Simulation summary

3R-TaS₂, +2% isotropic strain within the (0001) plane
functional: optB88-vdW
mean density of states in a window of roughly ±0.2 eV centred on EF: 0.878 states/eV per atom
⟨vF⟩: 2.289 10⁵ m/s
E_strain: 11.82 meV per atom
average in-plane stress (tensile positive): 4.800 GPa

SnZnSb₂ [Cm]
functional: r2SCAN
D_calc: 5.635 g cm⁻³
average nearest-neighbor distance: 2.700 angstrom
average distance between Sb and its 4 nearest neighbours: 2.755 angstrom
observed: SnZnSb2 (sphalerite, F-43m): density 5.67 g/cm³

Ba₂GeO₄ [I4/mmm], +2% strain along [001], no Poisson relaxation
functional: HSE06
average nearest-neighbor distance: 2.152 angstrom
shortest O–X distance (X in the first shell): 1.870 angstrom
longest O bond length in the first coordination shell: 1.991 angstrom

In₄N₃P [Cm]
functional: LDA
cell volume per atom: 17 Å³/atom

arsenopyrite-type FeAsTe, -1% strain applied along the [010] axis
functional: r2SCAN
cell volume per atom: 18 Å³/atom

AlGa₂InAs₄ [Pmm2], +2.4% biaxial strain in (100), no Poisson relaxation
functional: HSE06
computed bandgap energy: 0.8 eV

Ta5Rh [P4/mmm], +2% biaxial strain in the (001) plane, other dimensions held
functional: r2SCAN
computed bandgap energy: 0.0 eV

Al₃ZnRu₂ [Cmmm]
functional: r²SCAN+SOC
mean density of states in a window of roughly ±0.2 eV centred on EF: 0.326 states/eV per atom

WMo3N4 [P-3m1]
functional: HSE06
mean density of states in a window of roughly ±0.2 eV centred on EF: 0.270 states/eV per atom
G_Hill: 249.6 GPa
Young's modulus (Voigt–Reuss–Hill average): 621.3 GPa
C11: 698.9 GPa
C12: 248.7 GPa
C13: 229.4 GPa

AlGaIn₃Sb₅ [R3m]
functional: r2SCAN
mean density of states in a window of roughly ±0.2 eV centred on EF: 0.024 states/eV per atom

Pt₃Ti₃GeSi₂ [Imm2]
functional: HSE12s
cell volume per atom: 17 Å³/atom

Cs2Mg2SbBi [P4mm]
functional: PET-OMat-S (machine-learned potential)
cell volume per atom: 39 Å³/atom

MgY2F8 [C2/m]
functional: HSE06
computed minimum direct band gap: 9.590 eV

Zn₂CdCaS₄ [Amm2], -1.5% strain applied along the [100] axis
functional: PBEsol
ε(0): 9

Al₄HgAs₄Se [R3m]
functional: r2SCAN
direction-averaged hole mass mh (harmonic mean): 0.322 m₀

W₂BiKO₈ [I-4]
functional: TASK
direction-averaged hole mass mh (harmonic mean): 2.095 m₀

BiYCsH [P3m1]
functional: LDA
lowest zone-center optical phonon frequency (negative if imaginary): 48.65 cm-1

RuW₄ [I4/mmm], keeping the W₄Ag lattice
functional: HSE06
computed bandgap energy: 0.0 eV

InN [P-6m2]
functional: AM05+SOC
mean density of states in a window of roughly ±0.2 eV centred on EF: 0.192 states/eV per atom

Ga3AlAs2Sb2 [R3m]
functional: GAM
remark: without LO-TO splitting
highest phonon wavenumber at q = 0 (without LO–TO splitting): 329 cm-1

ZnCuAgGeTe₄ [I-4], +1.5% isotropic strain within the (001) plane
functional: MACE-MPA-0 (machine-learned potential)
remark: without LO-TO splitting
highest phonon wavenumber at q = 0 (without LO–TO splitting): 188 cm-1

InGa2Al2Sb5 [Imm2]
functional: r2SCAN
D_calc: 5.024 g cm⁻³
average nearest-neighbor distance: 2.678 angstrom
unit-cell edge length a: 4.411 angstrom
length of lattice vector b: 22.07 angstrom
c lattice constant: 6.226 angstrom
average distance from the Sb site to its 4 nearest neighbors: 2.702 angstrom

ZnSrOTe [Cmc2₁]
functional: MACE-MPA-0+D3(BJ) (machine-learned potential)
cell volume per atom: 23 Å³/atom

Ga₂Al₃NPAs₃ [Cm]
functional: r²SCAN0+SOC
computed bandgap energy: 2.0 eV

Mg₂Be₂SeTe₃ [P-4m2]
functional: PBEsol
remark: without LO-TO splitting
highest phonon wavenumber at q = 0 (without LO–TO splitting): 482 cm-1

Ca₃SrS₄ [Cmmm]
functional: r2SCAN
remark: doubtful
electron band mass: 0.42 m₀

Ga₂S₃ [Imm2]
functional: HSE06
computed minimum direct band gap: 2.767 eV
observed: Ga2S3 (α, monoclinic, Cc): optical gap 3.44 eV

CaMg2P2 [P-3m1]
functional: PBEsol
θD from elastic constants: 511.7 K

SnCaCl₄ [C2/m]
functional: HSE06+BSE
ground-state direct-exciton binding energy: 0.720 eV
index of refraction at 589 nm (excitons included): 2.172

CrB-type NiB, -4.5% strain along [010], no Poisson relaxation
functional: MACE-MPA-0 (machine-learned potential)
lowest zone-center optical phonon frequency (negative if imaginary): 234.3 cm-1

Y₆C₃Se₂S [C2/m]
functional: PBEsol
aggregate compressional wave velocity VP: 6.116 km/s
aggregate shear-wave velocity VS: 3.681 km/s
θD from elastic constants: 453.2 K

CuLaSb [I4₁md]
functional: HSE06
remark: doubtful: it includes the strain energy of another functional's geometry
formation energy from the elements: -1.0 eV/atom